Calculated properties

Compound & Space group & Method & Remark & Result \\
\hline
monoclinic Cu2ZnSnTeSe3 & Cm & HSE06 + spin-orbit coupling & - & undoped carriers of each sign (300 K) 2.4e+14 per cm³; undoped carriers of each sign (600 K) 1.1e+17 per cm³; undoped carriers of each sign (900 K) 1.4e+18 per cm³ \\
monoclinic CuGe2P3 & Cc & HSE06 + spin-orbit coupling & - & undoped carriers of each sign (300 K) 2.7e+13 per cm³; undoped carriers of each sign (600 K) 4.6e+16 per cm³; undoped carriers of each sign (900 K) 8.2e+17 per cm³ \\
half-Heusler MgAgSb & - & HSE06 + spin-orbit coupling & - & undoped carriers of each sign (300 K) 6.1e+20 per cm³; undoped carriers of each sign (600 K) 6.3e+20 per cm³; undoped carriers of each sign (900 K) 6.6e+20 per cm³ \\
hexagonal SmAgPb & P6_3mc & r2SCAN + spin-orbit coupling & The undoped crystal's own electrons and holes change the coefficient by 10 μV/K or more up to 10²⁰ per cm³ at 300 K, up to 10²⁰ at 600 K and up to 10²¹ at 900 K, and the second set's often at heavier doping and lower temperature too. Those values, of which some even have their sign reversed, hang on the overlap, and on giving electrons and holes the same relaxation time. r2SCAN can close a real gap. In the DFT code and without spin-orbit coupling, HSE06 gives these bands no gap & undoped carriers of each sign (300 K) 2.9e+20 per cm³; undoped carriers of each sign (600 K) 3.2e+20 per cm³; undoped carriers of each sign (900 K) 3.9e+20 per cm³ \\
half-Heusler YPdSb & F-43m & r2SCAN + spin-orbit coupling & The undoped crystal's own electrons and holes change the coefficient by 10 μV/K or more up to 10¹⁸ per cm³ at 300 K, up to 10¹⁹ at 600 K and up to 10²⁰ at 900 K, and the second set's often at heavier doping and lower temperature too. Those values hang on the gap, and on giving electrons and holes the same relaxation time. HSE06 gives these bands a gap of 0.34 eV & undoped carriers of each sign (300 K) 4.4e+17 per cm³; undoped carriers of each sign (600 K) 8.5e+18 per cm³; undoped carriers of each sign (900 K) 3e+19 per cm³ \\
In4S3 & Pnnm & HSE06 + spin-orbit coupling & - & undoped carriers of each sign (600 K) 9e+14 per cm³; undoped carriers of each sign (900 K) 5.6e+16 per cm³ \\
triclinic In2SiS3 & P-1 & r2SCAN + spin-orbit coupling & The undoped crystal's own electrons and holes change the coefficient by 10 μV/K or more up to 10¹⁸ per cm³ at 900 K, and the second set's often at heavier doping and lower temperature too. Those values hang on the gap, and on giving electrons and holes the same relaxation time. r2SCAN usually makes a gap too narrow. HSE06 gives these bands a gap of 1.02 eV & undoped carriers of each sign (600 K) 2.9e+16 per cm³; undoped carriers of each sign (900 K) 7.2e+17 per cm³ \\
tetragonal Ag4TeO5 & I4/m & HSE06 + spin-orbit coupling & - & undoped carriers of each sign (600 K) 4.4e+16 per cm³; undoped carriers of each sign (900 K) 1.4e+18 per cm³ \\
SnS & P-1 & HSE06 + spin-orbit coupling & - & undoped carriers of each sign (600 K) 1.6e+15 per cm³; undoped carriers of each sign (900 K) 8.3e+16 per cm³ \\
hexagonal CaCuAs & P6_3/mmc & HSE06 + spin-orbit coupling & - & undoped carriers of each sign (300 K) 1.6e+15 per cm³; undoped carriers of each sign (600 K) 5.1e+17 per cm³; undoped carriers of each sign (900 K) 5e+18 per cm³ \\
trigonal Ge2Sb2Te5 & - & HSE06 + spin-orbit coupling & - & undoped carriers of each sign (300 K) 1.3e+16 per cm³; undoped carriers of each sign (600 K) 9.1e+17 per cm³; undoped carriers of each sign (900 K) 6.6e+18 per cm³ \\
AgAuO2 & P21/c & HSE06 + spin-orbit coupling & - & undoped carriers of each sign (900 K) 2.1e+15 per cm³ \\
orthorhombic SrCaSn & Pnma & r2SCAN + spin-orbit coupling & The undoped crystal's own electrons and holes change the coefficient by 10 μV/K or more up to 10¹⁸ per cm³ at 600 K and up to 10¹⁹ at 900 K, and the second set's often at heavier doping and lower temperature too. Those values, of which some even have their sign reversed, hang on the gap, and on giving electrons and holes the same relaxation time. r2SCAN usually makes a gap too narrow. HSE06 gives these bands a gap of 0.64 eV & undoped carriers of each sign (300 K) 2.5e+14 per cm³; undoped carriers of each sign (600 K) 1.9e+17 per cm³; undoped carriers of each sign (900 K) 3e+18 per cm³ \\
Ag3PO4 & P-43n & HSE06 + spin-orbit coupling & - & undoped carriers of each sign (900 K) 2.3e+15 per cm³ \\
Cu2InGaTe4 & I-4 & r2SCAN + spin-orbit coupling & The undoped crystal's own electrons and holes change the coefficient by 10 μV/K or more up to 10¹⁸ per cm³ at 600 K and up to 10¹⁹ at 900 K, and the second set's often at heavier doping and lower temperature too. Those values, of which some even have their sign reversed, hang on the gap, and on giving electrons and holes the same relaxation time. r2SCAN usually makes a gap too narrow. HSE06 gives these bands a gap of 1.00 eV & undoped carriers of each sign (300 K) 2.4e+14 per cm³; undoped carriers of each sign (600 K) 9.4e+16 per cm³; undoped carriers of each sign (900 K) 1.3e+18 per cm³ \\
tetragonal Sr4As2O & I4/mmm & r2SCAN + spin-orbit coupling & - & undoped carriers of each sign (900 K) 7.4e+15 per cm³ \\
orthorhombic Cu2HgSnTe2S2 & Fmm2 & HSE06 + spin-orbit coupling & - & undoped carriers of each sign (300 K) 3.9e+16 per cm³; undoped carriers of each sign (600 K) 1.5e+18 per cm³; undoped carriers of each sign (900 K) 7.1e+18 per cm³ \\
orthorhombic Ba2MgP2 & Ibam & HSE06 + spin-orbit coupling & - & undoped carriers of each sign (600 K) 1.4e+14 per cm³; undoped carriers of each sign (900 K) 2.2e+16 per cm³ \\
orthorhombic NbIrS4 & Pmn2_1 & r2SCAN + spin-orbit coupling & The undoped crystal's own electrons and holes change the coefficient by 10 μV/K or more up to 10¹⁸ per cm³ at 300 K, up to 10²⁰ at 600 K and up to 10²⁰ at 900 K, and the second set's often at heavier doping and lower temperature too. Those values, of which some even have their sign reversed, hang on the gap, and on giving electrons and holes the same relaxation time. r2SCAN usually makes a gap too narrow. HSE06 gives these bands a gap of 0.85 eV & undoped carriers of each sign (300 K) 1.1e+17 per cm³; undoped carriers of each sign (600 K) 9.7e+18 per cm³; undoped carriers of each sign (900 K) 5.4e+19 per cm³ \\
orthorhombic ZrI2 & Pmn2_1 & HSE06 + spin-orbit coupling & - & undoped carriers of each sign (600 K) 4.4e+17 per cm³; undoped carriers of each sign (900 K) 7.4e+18 per cm³ \\
monoclinic Sr3Zn2P4 & C2/m & HSE06 + spin-orbit coupling & - & undoped carriers of each sign (300 K) 1.1e+17 per cm³; undoped carriers of each sign (600 K) 3.9e+18 per cm³; undoped carriers of each sign (900 K) 1.6e+19 per cm³ \\
monoclinic AlAsS3 & C2/m & r2SCAN + spin-orbit coupling & The undoped crystal's own electrons and holes change the coefficient by 10 μV/K or more up to 10¹⁸ per cm³ at 900 K, and the second set's often at heavier doping and lower temperature too. Those values hang on the gap, and on giving electrons and holes the same relaxation time. r2SCAN usually makes a gap too narrow. HSE06 gives these bands a gap of 1.98 eV & undoped carriers of each sign (900 K) 5.4e+16 per cm³ \\
orthorhombic SiP & - & HSE06 + spin-orbit coupling & - & undoped carriers of each sign (900 K) 1.9e+15 per cm³ \\
cubic PbS2 & Pa-3 & HSE06 + spin-orbit coupling & - & undoped carriers of each sign (600 K) 2.9e+15 per cm³; undoped carriers of each sign (900 K) 2e+17 per cm³ \\